near-interfacial oxygen vacancy in the Al₂O₃/Al₀.₂₅Ga₀.₇₅N(0001) system, 1.1 Å into the amorphous Al2O3 from interface 2, the N face, (000-1), of Al0.25Ga0.75N against Al2O3, total charge +2, reaction: among the atoms of H in the O vacancy + H on a nearby anion, a step that breaks Al-O, Al-O, O-Al and O-H and forms O-H / r²SCAN (remark: one path at one site in one model; not checked against measurements) / energy change of the reaction (products minus reactants): -0.35 eV